r²SCAN predicts that Pd5GaSb in P4/mmm has a density of states at the Fermi energy including spin-orbit interaction of 0.15 per eV per atom.

r²SCAN gives BaRuIrSi2 (barium ruthenium iridium silicide) in I-4m2 a density of states at the Fermi energy including spin-orbit interaction of 0.34 per eV per atom.

r2SCAN+rVV10 predicts that K4Tl3Cl8 (potassium thallium chloride) in C2/m has a density of states at the Fermi energy including spin-orbit interaction of 0.50 per eV per atom.

r²SCAN predicts that CeOsSi (cerium osmium silicide) in P4/nmm has a density of states at the Fermi energy including spin-orbit interaction of 0.97 per eV per atom.

r²SCAN gives Sc2WMn5B2 (scandium tungsten manganese boride) in P4/mbm a density of states at the Fermi energy including spin-orbit interaction of 0.50 per eV per atom and an atomization energy per atom with SOC of 4.63 eV per atom.

r²SCAN predicts that ScRh2Sb2 in Pmmn has a density of states at the Fermi energy including spin-orbit interaction of 0.50 per eV per atom.

r²SCAN gives intermetallic ZrPt2Cu in Pmmn a density of states at the Fermi energy including spin-orbit interaction of 0.36 per eV per atom and an atomization energy per atom with SOC of 5.82 eV per atom.

r2SCAN+rVV10 gives La6Sn2BiSe3 (lanthanum tin bismuth selenide) in C2/m a density of states at the Fermi energy including spin-orbit interaction of 0.27 per eV per atom.

r²SCAN gives La8RhIr5 in I-4 a density of states at the Fermi energy including spin-orbit interaction of 0.58 per eV per atom and an atomization energy per atom with SOC of 5.58 eV per atom.

r2SCAN+U predicts that YAm3Ti4O12 (yttrium americium titanium oxide) in P1 has a density of states at the Fermi energy including spin-orbit interaction of 0.46 per eV per atom.

r²SCAN gives intermetallic Sr4Pt3Zn in Pmm2 a density of states at the Fermi energy including spin-orbit interaction of 0.41 per eV per atom.

r²SCAN gives Sc6As2P3Te in C2/m a density of states at the Fermi energy including spin-orbit interaction of 0.19 per eV per atom.

r2SCAN+U predicts that MgCr3Am4O12 in P-1 has a density of states at the Fermi energy including spin-orbit interaction of 0.50 per eV per atom.

r²SCAN predicts that intermetallic Ta5Nb4Mo in P4/mmm has a density of states at the Fermi energy including spin-orbit interaction of 1.26 per eV per atom.

r²SCAN predicts that Sc2AuAs (scandium gold arsenide) in Cmcm has a density of states at the Fermi energy including spin-orbit interaction of 0.40 per eV per atom.

r²SCAN predicts that intermetallic Hf2FeRh in P4/mmm has a density of states at the Fermi energy including spin-orbit interaction of 0.52 per eV per atom and an atomization energy per atom with SOC of 6.02 eV per atom.

r²SCAN predicts that intermetallic MgZrRhPt in F-43m has a density of states at the Fermi energy including spin-orbit interaction of 0.65 per eV per atom and an atomization energy per atom with SOC of 5.33 eV per atom.

r²SCAN gives intermetallic LiPt2CdGa2 in P-3m1 a density of states at the Fermi energy including spin-orbit interaction of 0.28 per eV per atom.

r²SCAN gives intermetallic La2Pd3AuZn4 in P-4m2 a density of states at the Fermi energy including spin-orbit interaction of 0.54 per eV per atom.

r²SCAN predicts that intermetallic ScZrPtGa in Amm2 has a density of states at the Fermi energy including spin-orbit interaction of 0.66 per eV per atom.

r²SCAN predicts that intermetallic Rh2IrGa3 in P4/mmm has a density of states at the Fermi energy including spin-orbit interaction of 0.29 per eV per atom.

r²SCAN predicts that Mg2Ir2Ge3 (magnesium iridium germanide) in C2/m has a density of states at the Fermi energy including spin-orbit interaction of 0.26 per eV per atom.

r²SCAN predicts that intermetallic LaPd8Pt4 in I4/mmm has a density of states at the Fermi energy including spin-orbit interaction of 1.00 per eV per atom.

r²SCAN predicts that Au8Al3 in R-3c has a density of states at the Fermi energy including spin-orbit interaction of 0.17 per eV per atom.